First-principles data

We ran PET-MAD-S 1.6 (machine-learned potential) on WCaSe4 (P2/c) and found that its V/N is 25.2 Å³ per atom.
We ran SevenNet-l3i5 (machine-learned potential) on Pd4Zr2HfAs4 (Pm) and found that its V/N is 18.5 Å³ per atom.
When Hf3CN2 (C2/m) (C2/m order with 44% unlike pairs) is calculated with TPSS (remark: doubtful: it includes the strain energy of another functional's geometry), the enthalpy of formation is -1.66 eV per atom.
When AlPtV (P6_3/mmc) (spins alternating (0001) planes) is calculated with optPBE-vdW, the V/N is 14.9 Å³ per atom.
When GaFeTi (I4mm) is calculated with r²SCAN (remark: doubtful), the D(E) averaged from about 0.2 eV below to about 0.2 eV above EF is 0.347 states/eV per atom, the average electron speed at the Fermi level is 3.049 10⁵ m/s, the spin polarization P close to the Fermi level is 9.72 %, the G_Hill is 69.41 GPa, the E_VRH is 175.8 GPa and the elastic constant C11 is 175.9 GPa.
We ran rev-vdW-DF2 on a sheet of H2CoO2 (spins up-up-down) and found that its work function Φ is 2.20 eV.
When chalcopyrite-type ZnGeP2 (-1.5% biaxial strain in the (110) plane) is calculated with HSE, the computed smallest direct gap is 1.877 eV, the direction-averaged hole mass mh (harmonic mean) is 0.248 m0, the elastic strain energy is 5.239 meV/atom and the mean in-plane stress (negative in compression) is -2.817 GPa. Experiment gives unstrained ZnGeP2 (I-42d) a smallest direct gap of 2.34 eV (300 K, reflectance spectra) and a hole mass of 0.5 m_e (260 to 430 K, transport).
We ran DFT-LDA on Sr2ZnO2Cl2 (C2/m) and found that its direction-averaged hole mass mh (harmonic mean) is 2.166 m0.
We ran vdW-DF-C09 on BiCdBaF (P4/nmm) and found that its G_Hill is 16.50 GPa, its E_VRH is 43.94 GPa, its elastic constant C11 is 90.94 GPa, its elastic constant C12 is 25.64 GPa and its elastic constant C13 is 34.10 GPa.
We ran r2SCAN+rVV10 on Ni3PtS6 (R3) and found that its enthalpy of formation is -0.45 eV per atom.
When ZnMg4SeTe4 (Cm) (+1.5% biaxial strain in the (001) plane) is calculated with SevenNet-l3i5+D3(BJ) (machine-learned potential), the V/N is 30.9 Å³ per atom.
We ran MACE-MPA-0 (machine-learned potential) on Mn7S2Te5 (R3m) and found that its enthalpy of formation is -0.21 eV per atom.
When CdZn2HgSe3Te (Cc) is calculated with GGA-PBEsol, the V/N is 26.8 Å³ per atom.
When In2B3N4As (Imm2) is calculated with r2SCAN+D3(BJ), the D(E) averaged from about 0.2 eV below to about 0.2 eV above EF is 0.200 states/eV per atom.
We ran GGA-PBEsol on VFe2Al (Fm-3m) (+1% biaxial strain in the (001) plane, other dimensions held) and found that its D(E) averaged from about 0.2 eV below to about 0.2 eV above EF is 0.108 states/eV per atom, its elastic strain energy is 3.879 meV/atom and its mean in-plane stress (negative in compression) is 5.526 GPa.
We ran r2SCAN+rVV10 on Ge2Bi2S5 (P-3m1) (+2.4% biaxial strain in the (0001) plane, other dimensions held) and found that its absorption edge at α = 10 μm⁻¹ is 1.604 eV, its reflectance R at λ = 589 nm is 48.96 %, its index of refraction at 589 nm is 5.024, its 589 nm extinction coefficient is 1.756, its index of refraction at 193 nm is 0.829 and its 193 nm extinction coefficient is 1.681.